Calculated properties

## hexagonal YH₃O₃ (0001) surface in P6₃/m, hexagonal, 3.5-Å-thick slab
r2SCAN results
IP: 6.21 eV

## Ca2RhNiGe2 in P-4m2
v2-sregTM results
mean density of states in a window of roughly ±0.4 eV centred on EF: 0.770 states/eV per atom

## TaWC2, (11-20) film, about 7 Å thick
PBEsol results
mean density of states in a window of roughly ±0.2 eV centred on EF: 0.562 states/eV per atom

## O1 Zr4 in Pm3̄m, cubic, sulfur atom occupying an oxygen lattice site (SO), 1 in every 7 substituted
MACE-MPA-0 (machine-learned potential) results
substitution energy: 3.36 eV

## Al2 Ca1 Cu4 Hf1 in P6̄m2, hexagonal, neutral calcium-on-hafnium antisite (CaHf), supercell size: 32 atoms
AM05 results
mean density of states in a window of roughly ±0.4 eV centred on EF: 0.457 states/eV per atom

## Cu1 Mg3 Rh1 Y3 Zn1 in P3, trigonal, neutral yttrium vacancy defect (VY), supercell size: 27 atoms
r2SCAN+SOC results
mean density of states in a window of roughly ±0.4 eV centred on EF: 0.703 states/eV per atom

## In1 Pt1 V6 in Pm3̄, cubic, gold atom occupying a platinum lattice site (Au_Pt), 1 in every 4 substituted
SCAN+rVV10 results
mean density of states in a window of roughly ±0.4 eV centred on EF: 1.157 states/eV per atom

## PtAg2Cu4 in R3m, (11-20) surface, 4.1 Å film
N12 results
mean density of states in a window of roughly ±0.2 eV centred on EF: 0.528 states/eV per atom